Simulation summary

formula  symmetry  system  method  formation energy with Fermi level in mid gap [eV]
InGeTe$_3$  P-31m, no. 162  O on the Te site ($\mathrm{O_{Te}}$), in the growth that favours it most  r2SCAN+rVV10 with HSE06 band edges  1.54